First-principles data

We ran r2SCAN meta-GGA on Ti<sub>6</sub>PtBi (Pm-3) and found that its elastic constant (C11) is 247 GPa, its elastic constant (C12) is 79.6 GPa and its elastic constant (C44) is 63.9 GPa.

We ran r2SCAN meta-GGA on Ba<sub>6</sub>PtAg (P-31c) and found that its elastic constant (C11) is 22.5 GPa, its elastic constant (C12) is 8.1 GPa, its elastic constant (C13) is 6.9 GPa, its elastic constant (C33) is 25.4 GPa, its elastic constant (C44) is 5.2 GPa and its elastic constant (C15) is -1.6 GPa.

We ran r2SCAN+rVV10 on C<sub>6</sub>H<sub>4</sub>Cu<sub>2</sub>N<sub>4</sub>S<sub>2</sub> (P2<sub>1</sub>/c) and found that its elastic constant (C44) is 10.8 GPa, its elastic constant (C55) is 10.0 GPa, its elastic constant (C66) is 5.5 GPa, its elastic constant (C15) is 13.5 GPa, its elastic constant (C25) is 0.4 GPa and its elastic constant (C35) is -2.6 GPa.

We ran r2SCAN+rVV10 on GaRhO3 (Cmc21) and found that its elastic constant (C11) is 353 GPa, its elastic constant (C12) is 93.4 GPa, its elastic constant (C13) is 125 GPa, its elastic constant (C22) is 101 GPa, its elastic constant (C23) is 49.6 GPa and its elastic constant (C33) is 267 GPa.